DFT results

| Compound | Space group | Functional | Result |
|---|---|---|---|
| tetragonal ScYb2Si2 | P4/mbm, no. 127 | r²SCAN | E_f -0.69 eV atom⁻¹ |
| VMnRuGe | F-43m | r²SCAN | compression modulus 260 GPa |
| Th2CuGa6 | Fm-3m | r²SCAN | modulus of rigidity 35 GPa; E-modulus 93 GPa |
| hexagonal AlInSe2 | P-6m2, no. 187 | r²SCAN | average volume per atom 28.4 Å^3/atom |
| rhombohedral Sr2Li2Te3 | R-3m, no. 166 | PBE | magnetic moment 0.00 μB per atom |
| monoclinic MgHPO4 | P21, no. 4 | DD-r2SCANH | Eg^dir − Eg (DD-r2SCANH) 0.06 eV |
| tetragonal K2TeBr2F4 | I4/mmm, no. 139 | r²SCAN | magnetic moment 0.00 μB per atom |
| Li2CdCl4 | P21/m | r2SCAN+rVV10 | average volume per atom 21.7 Å^3/atom |
| MgMn(OH)6 | R3 | r2SCAN+rVV10 | calculated Eg 3.21 eV |
| tetragonal MnKAs | P4/nmm, no. 129 | r²SCAN | average volume per atom 24.8 Å^3/atom |
| monoclinic Y3LiBr4 | P21/m, no. 11 | r2SCAN+D4 | E_f -1.50 eV atom⁻¹ |
| orthorhombic Gd3KS5 | Cmcm, no. 63 | PBE | theoretical density 4.71 g/cc; decomposition energy ΔEd (compound minus competing phases) 44 meV/atom; E_coh 4.99 eV atom⁻¹ |
| Ni3MnO4 | Pm-3m | r2SCAN linear response, mean field | T_N^MFA (linear response) 512 K |
| monoclinic Fe4O8H3 | Pm, no. 6 | r2SCAN+U | average volume per atom 9.2 Å^3/atom |
| orthorhombic MnH2F4 | Fddd, no. 70 | r2SCAN+U+rVV10 | average volume per atom 9.1 Å^3/atom |
| orthorhombic RbSnCl3 (rubidium trichlorostannate) | Pnma, no. 62 | HSE06 | calculated Eg 1.98 eV |